Q: What does DFT (r2SCAN) give for YNiGa2 in Cmcm, no. 63?
A: The imaginary part of the interband dielectric function at 3 eV is 12 and the imaginary part of the interband dielectric function at 5 eV is 9.2.

Q: What does DFT (r2SCAN) give for Ta12Sn3Bi in Pmmm, no. 47?
A: The imaginary part of the interband dielectric function at 0.5 eV is 54, the imaginary part of the interband dielectric function at 0.75 eV is 41, the imaginary part of the interband dielectric function at 1 eV is 27, the imaginary part of the interband dielectric function at 1.25 eV is 25, the imaginary part of the interband dielectric function at 1.5 eV is 28 and the imaginary part of the interband dielectric function at 2 eV is 28.